reaction NH$_{2}$* + O* → NH* + OH* on the Ru(0001) surface
functional: harmonic transition-state theory on r2SCAN+rVV10//rev-vdW-DF2
remark: the same calculation in rev-vdW-DF2 missed its lab check on barriers
log10 of the forward rate constant in site⁻¹ s⁻¹ at 200 °C and unit coverages: -0.1
log10 of the forward rate constant in site⁻¹ s⁻¹ at 300 °C and unit coverages: 2.2
log10 of the forward rate constant in site⁻¹ s⁻¹ at 400 °C and unit coverages: 3.9
log10 of the reverse rate coefficient in s⁻¹ per surface site at 300 °C, for unit coverages of the reacting species: 2.0

the reaction CCCH(O)O* → CCCHO* + O* on Mo(321)
functional: harmonic transition-state theory on rev-vdW-DF2
remark: this method missed its lab check on barriers
log10 k$_{fwd}$ (s⁻¹) at 200 °C: 12.5
log10 k$_{fwd}$ (s⁻¹) at 300 °C: 12.7
log10 k$_{fwd}$ (s⁻¹) at 400 °C: 12.8
log10 of the reverse rate coefficient in s⁻¹ per surface site at 300 °C, for unit coverages of the reacting species: -1.0